Computed values

Formula, Symmetry, Case, measured, Functional, Remark, Result
RbNbI6, No. 148, -, -, sX-LDA, doubtful, hole conductivity effective mass (directional harmonic mean) 0.532 m0
CsKPdH2, I4mm, -, -, WC, -, hole conductivity effective mass (directional harmonic mean) 1.713 m0
Li2YO6I, No. 148, -, -, DFT-HSE06, doubtful, hole conductivity effective mass (directional harmonic mean) 2.802 m0
Ca3MgS3O, No. 38, -, -, DFT-r2SCAN, -, hole conductivity effective mass (directional harmonic mean) 0.675 m0; G_VRH 37.55 GPa; aggregate Young's modulus Y (VRH) 93.59 GPa; VRH Poisson's ratio 0.246; longitudinal acoustic velocity (polycrystalline average) 6.628 km s⁻¹; transverse sound velocity v_t of the polycrystalline aggregate 3.846 km s⁻¹
BaSrSO, I-4m2, -, -, r2SCAN+rVV10, -, hole conductivity effective mass (directional harmonic mean) 0.702 m0
Li5CuO4, No. 12, -, -, TM, doubtful, hole conductivity effective mass (directional harmonic mean) 3.272 m0
Ag2CdSnS4, Pmn21, -, -, DFT-r2SCAN, -, hole conductivity effective mass (directional harmonic mean) 0.400 m0
La2OS2, Cmc21, -, -, DFT-PBEsol, doubtful, hole conductivity effective mass (directional harmonic mean) 1.282 m0
α-gallium monotelluride, -, "2D slab, 2 layers thick", -, r2SCAN+D3(BJ), -, hole conductivity effective mass (directional harmonic mean) 0.494 m0
Cs2CaH4, No. 139, -, -, DFT-PBEsol, -, hole conductivity effective mass (directional harmonic mean) 0.954 m0
cobaltic chloride (CoCl3), No. 148, "2D slab, 1L nanosheet", -, rev-vdW-DF2, -, hole conductivity effective mass (directional harmonic mean) 3.688 m0
InGaSe2, C2/m, "sheet, 1 layer", -, rev-vdW-DF2, -, hole conductivity effective mass (directional harmonic mean) 2.586 m0
ZnTa2N4, Fd-3m, -, -, mBEEF, -, hole conductivity effective mass (directional harmonic mean) 0.315 m0
zinc telluride (ZnTe), No. 166, -, "ZnTe (zincblende, F-43m): hole mass 0.6 m_e", HSE06+D3, -, hole conductivity effective mass (directional harmonic mean) 0.338 m0
ScSeS, No. 2, -, -, r2SCAN-L, doubtful, hole conductivity effective mass (directional harmonic mean) 0.423 m0
Cu2ZrSSeTe, No. 12, -, -, DFT-r2SCAN, -, hole conductivity effective mass (directional harmonic mean) 0.297 m0
IrSbP, No. 14, -, -, AK13, -, hole conductivity effective mass (directional harmonic mean) 0.325 m0
In3Ga3SeTe5, No. 8, -, -, r2SCAN+D4, -, hole conductivity effective mass (directional harmonic mean) 0.405 m0
BeMgGe2N4, No. 40, -, -, DFT-r2SCAN, -, hole conductivity effective mass (directional harmonic mean) 0.912 m0
ZrGe3O8, P2, -, -, DFT-r2SCAN, doubtful, hole conductivity effective mass (directional harmonic mean) 2.346 m0
KLiTe, No. 129, -, -, DFT-PBEsol, doubtful, hole conductivity effective mass (directional harmonic mean) 0.610 m0
MgSnSb2, I-42d, -, -, DFT (LDA), doubtful: the gap is so narrow that the bands may be inverted, hole conductivity effective mass (directional harmonic mean) 0.063 m0
Rb2GeClI3, No. 71, -, -, DFT-r2SCAN, -, hole conductivity effective mass (directional harmonic mean) 0.144 m0; G_VRH 6.97 GPa; aggregate Young's modulus Y (VRH) 18.31 GPa; VRH Poisson's ratio 0.313; longitudinal acoustic velocity (polycrystalline average) 2.584 km s⁻¹; transverse sound velocity v_t of the polycrystalline aggregate 1.348 km s⁻¹
Na2TiTeO6, R-3, -, -, N12, -, hole conductivity effective mass (directional harmonic mean) 2.377 m0